First-principles data

At the mBJ level, Ba2ZrO2Se2 (I4/mmm) shows a computed bandgap of 2.26 eV.

At the rev-vdW-DF2 level, In5Ga3Se7S (P3m1) (biaxially strained by +2.4% in the (0001) plane, cell otherwise fixed) (remark: doubtful: the gap is so narrow that the bands may be crossed or inverted) shows a computed bandgap of 0.13 eV.

According to HSE06, Na2HgSnS2Te2 (Fmm2) ([001] axis strained uniaxially by +1.5%) has a computed bandgap of 0.68 eV.

According to PBEsol+SOC, D019 Co3Pt (P63/mmc) (magnetic configuration: parallel) has a computed bandgap of 0.00 eV.

According to DD-r2SCANH, LaH2Cl (R-3m) has a computed bandgap of 3.95 eV.

At the rSCAN level, Pb3CdSe2Te2 (R-3m) (biaxial ε_∥ = +1.5%, (11-20) plane) shows a computed bandgap of 0.76 eV.

At the HSE06 level, ZrNiSi2 (Cmcm) shows a computed bandgap of 0.00 eV.

According to WC, Zn5STe4 (I-4) has a computed bandgap of 1.32 eV.

At the HSE06 level, Ir7Sn (Fm-3m) (on the lattice of Pt7Sn) shows a computed bandgap of 0.00 eV.

At the HSE12s level, RhNi2Cu2Al5 (P4mm) (biaxially strained by +1% in the (001) plane, cell otherwise fixed) shows a computed bandgap of 0.00 eV.

According to evGW0@PBEsol, Cs2InBiI6 (Fm-3m) (biaxial ε_∥ = -3%, (111) plane) has a computed bandgap of 1.04 eV.

According to DD-r2SCANH+SOC, Cs2KHS2O8 (C2/m) (at the lattice parameters of Cs2KHSe2O8) has a computed bandgap of 9.72 eV.

At the HSEsol level, Sr2In6Cd (P-3m1) shows a computed bandgap of 0.00 eV.

According to HSE06, In6GaN7 (R3) (+2.4% uniaxial strain along [1-100], other dimensions held) has a computed bandgap of 0.60 eV.

According to HSE06, ScTi3Bi2P2 (P3m1) (P3m1 ordering, 24% unlike pairs) has a computed bandgap of 0.00 eV.

At the SOGGA level, HfTi3C3Si (R3m) ([0001] axis strained uniaxially by +0.5%) shows a computed bandgap of 0.00 eV.

According to GGA-PBEsol, MoMnFeZn (F-43m) (biaxially strained by -4.5% in the (001) plane, cell otherwise fixed) has a computed bandgap of 0.00 eV.

According to HSE06, Cs2K3AuO2Te (P-4m2) (on the lattice of K3Rb2AuO2Te) has a computed bandgap of 2.42 eV.

At the BEEF-vdW level, ZrNbMn2 (I41/amd) (spins alternating (001) planes) shows a computed bandgap of 0.00 eV.

According to GGA-PBEsol, Co8Ru (I4/mmm) has a computed bandgap of 0.00 eV.

At the HSE06 level, TiBi (P213) shows a computed bandgap of 0.00 eV.

At the r2SCAN+D4 level, CsCdCO3F (P-6m2) shows a computed bandgap of 2.11 eV.

At the PBEsol+D3(BJ) level, Cu2CdSnSe4 (C2) shows a computed bandgap of 0.00 eV. Measurements on Cu2CdSnSe4 (tetragonal, I-42m) find a band gap of 0.89 eV.

At the HSE06 level, K3AsP2 (C2/c) (+0.8% uniaxial strain along [100]) shows a computed bandgap of 1.23 eV.